We ran ωB97X-D3(BJ) on the product complex of the gas-phase ligand exchange RhCl(CO)2 + AlH3 → RhH(CO)2 + AlH2Cl (singlet) and found that its scissile Rh–Cl bond distance is 3.93 Å, its MBO of the Rh–Cl bond that breaks in the reaction is 0.00, its scissile Al–H bond distance is 1.79 Å, its MBO of the Al–H bond that breaks in the reaction is 0.45, its r(Rh–H) for the bond made in the reaction is 1.69 Å and its Mayer bond order (MBO) of the Rh–H bond created during the reaction is 0.46.
When gaseous RhCl(NH2)⁻ (triplet, anion of: amidochlororhodium) is calculated with ωB97X-D3(BJ), the rhodium–chlorine distance is 2.361 Å, the rhodium–nitrogen distance is 1.976 Å and the Cl-Rh-N bond angle is 180 degrees.
When the exchange reaction RhCl3(g) + AlH(CH3)2(g) → RhHCl2(g) + Al(CH3)2Cl(g) is calculated with ωB97X-D3(BJ) (remark: a ground state's spin is unsure), the internuclear separation of the reacting Rh–Cl bond in the first reactant is 2.16 Å, the Rh–Cl Mayer bond order in the first reactant (reacting bond) is 1.09 and the q_Hirshfeld(Rh) in the first reactant is 0.47 e.
We ran ωB97X-D3(BJ) on the RhCl3 + HI → RhCl2I + HCl TS (protolysis, gas phase) (singlet PES) and found that its interatomic distance R(Rh-Cl) of the cleaving bond is 2.32 Å, its Rh-Cl Mayer bond order (breaking bond) is 0.75, its interatomic distance R(H-I) of the cleaving bond is 1.69 Å, its H-I Mayer bond order (breaking bond) is 0.78, its bond-forming Rh···I distance is 2.47 Å and its forming-bond Rh-I Mayer BO is 0.95.
When the reactant complex (RC) for the abstraction RhCl(PF3)2(g) + CH3(g) → Rh(PF3)2(g) + CH3Cl(g) (doublet spin state) is calculated with ωB97X-D3(BJ), the scissile Rh–Cl bond distance is 2.33 Å, the MBO of the Rh–Cl bond that breaks in the reaction is 0.78, the r(C–Cl) for the bond made in the reaction is 3.11 Å and the Mayer bond order (MBO) of the C–Cl bond created during the reaction is 0.00.